Ba4RhAsBrCl [P2/m], +2% uniaxial strain along [010], other dimensions held by PBEsol → frequency of the lowest Γ-point optical mode (negative values denote imaginary frequencies) 30.70 cm^-1
molybdenum dinitride [P-6m2] by r²SCAN → frequency of the lowest Γ-point optical mode (negative values denote imaginary frequencies) 572.1 cm^-1, average lattice thermal conductivity at 300 K 152.8 W/m-K, lattice thermal conductivity perpendicular to the c axis at 300 K 143.0 W/m-K, direction-averaged lattice contribution to the thermal conductivity at 300 K with every element isotopically pure 208.7 W/m-K
Sn4PbSe5 [I4/m], at p = 4 GPa by PBEsol → frequency of the lowest Γ-point optical mode (negative values denote imaginary frequencies) 43.74 cm^-1
NiPt2Cu [Pmmm] by PBEsol → frequency of the lowest Γ-point optical mode (negative values denote imaginary frequencies) 83.65 cm^-1
ZnScSe2 [R-3m] by PBEsol → frequency of the lowest Γ-point optical mode (negative values denote imaginary frequencies) 82.89 cm^-1, phonon-limited basal-plane resistivity at 300 K 66.64 μΩ cm, c-axis electron-phonon resistivity at 300 K 36.73 μΩ cm, λep 0.395, conduction-electron mean free path at 300 K 4.340 nm
CoPdAg2In [P3m1] by HSE06 → frequency of the lowest Γ-point optical mode (negative values denote imaginary frequencies) 88.61 cm^-1
GaAl4P5 [I-4], +1.6% biaxial strain in the (001) plane by PBEsol → frequency of the lowest Γ-point optical mode (negative values denote imaginary frequencies) 131.4 cm^-1, average lattice thermal conductivity at 300 K 34.61 W/m-K, lattice thermal conductivity perpendicular to the c axis at 300 K 35.42 W/m-K, κL along the c axis at 300 K 32.99 W/m-K, direction-averaged lattice contribution to the thermal conductivity at 300 K with every element isotopically pure 35.29 W/m-K
Sr2Mg3O5 [Immm], uniaxial [001] strain of -0.8% by PBEsol → frequency of the lowest Γ-point optical mode (negative values denote imaginary frequencies) -106.0 cm^-1, orientationally averaged electronic relative permittivity εr,∞ 3.806, polarization-averaged long-wavelength refractive index 1.951
Ti2Cr2C3 [C2/m] by HSE06 → frequency of the lowest Γ-point optical mode (negative values denote imaginary frequencies) 192.1 cm^-1
BaMg3S4 [P63/mmc], at the lattice parameters of BaMg3Se4 by PBEsol → frequency of the lowest Γ-point optical mode (negative values denote imaginary frequencies) 29.00 cm^-1, orientationally averaged electronic relative permittivity εr,∞ 5.742, polarization-averaged long-wavelength refractive index 2.396, optical anisotropy Δn (ne − no) 0.084
Ba2HfS4 [I4/mmm], under biaxial strain of -2.25% in the (001) plane by r²SCAN → frequency of the lowest Γ-point optical mode (negative values denote imaginary frequencies) 62.70 cm^-1
SrAg2Te2 [P-3m1] by PET-OMat-S (machine-learned potential) → frequency of the lowest Γ-point optical mode (negative values denote imaginary frequencies) 30.95 cm^-1
Sr2ZrFeO6 [Fm-3m] by r²SCAN → frequency of the lowest Γ-point optical mode (negative values denote imaginary frequencies) -109.3 cm^-1
lead(II) chloride [P21/m], under biaxial strain of +1.5% in the (100) plane by r²SCAN → frequency of the lowest Γ-point optical mode (negative values denote imaginary frequencies) 36.88 cm^-1
Ca2AlSbO6 [C2/m] by Hartree-Fock+SOC → frequency of the lowest Γ-point optical mode (negative values denote imaginary frequencies) 57.11 cm^-1
La2W4SiGe3C2 [I4mm], uniaxial [110] strain of +1.6% by r²SCAN → frequency of the lowest Γ-point optical mode (negative values denote imaginary frequencies) 40.48 cm^-1
Ag2GeSiS4 [Fmm2] by r²SCAN → frequency of the lowest Γ-point optical mode (negative values denote imaginary frequencies) 29.50 cm^-1, orientationally averaged electronic relative permittivity εr,∞ 7.364, polarization-averaged long-wavelength refractive index 2.714
NbO [Pm-3m], +3% biaxial strain in the (110) plane, other dimensions held by HSE06 → frequency of the lowest Γ-point optical mode (negative values denote imaginary frequencies) 87.65 cm^-1
In4NP3 [R3m], +3% biaxial strain in the (0001) plane, other dimensions held by r²SCAN → frequency of the lowest Γ-point optical mode (negative values denote imaginary frequencies) 44.47 cm^-1
Ge2SnN4 [R3m] by r²SCAN → frequency of the lowest Γ-point optical mode (negative values denote imaginary frequencies) 128.5 cm^-1, lattice thermal conductivity perpendicular to the c axis at 300 K 21.64 W/m-K
V2Co3Ni [Cmmm], at p = 2.5 GPa by HSE06 → frequency of the lowest Γ-point optical mode (negative values denote imaginary frequencies) 109.2 cm^-1
ordered Sc0.2In0.8N [I-4m2] by HSE06 → frequency of the lowest Γ-point optical mode (negative values denote imaginary frequencies) 80.47 cm^-1
Cd2HgSTe2 [Cm] by Stillinger-Weber (force field) → frequency of the lowest Γ-point optical mode (negative values denote imaginary frequencies) 57.34 cm^-1
ordered InAs0.75Sb0.25 [R3m], under biaxial strain of -1% in the (0001) plane by PET-OMAD-S (machine-learned potential) → frequency of the lowest Γ-point optical mode (negative values denote imaginary frequencies) 30.00 cm^-1